Task: estimate the RPBE result for lattice diffusion of N in fcc Cu (remark: the same calculation in r2SCAN missed its lab check).
Answer: migration barrier of the interstitial N 0.86 eV

Q: What does RPBE give for N diffusion along the symmetric tilt grain boundary of hcp Ti with boundary plane (10-11) and tilt axis [1-210] (remark: the same calculation in r2SCAN missed its lab check)?
A: The migration barrier of the interstitial N (along [1-210]) is 2.00 eV and the migration barrier of the interstitial N (along [10-1-2]) is 2.27 eV.